DFT results

LAK on r2SCAN geometries predicts that an In atom (bonded to 6 O; 3.11 Å from the defect) at interstitial H (charge -1; as H on metal; nearest metals Zn at 1.8 Å, In at 1.9 Å, Zn at 2.5 Å, Ga at 2.8 Å and In at 3.1 Å) in amorphous InGaZnO4 of low density (5.53 g/cm³) (remark: such values missed their lab check, which had only other elements; a learned potential made the glass; usually not the lowest form at this charge) has a ¹¹⁵In quadrupolar coupling constant C_Q of 234 MHz.